{"formula": "Ti₈Co₆PdPt", "sg": "P2/m", "xc": "MACE-MPA-0 (machine-learned potential)", "remark": "doubtful", "energy of mixing from Ti4Co3Pt and Ti4Co3Pd in the R-3m structure [meV/atom]": -0.386}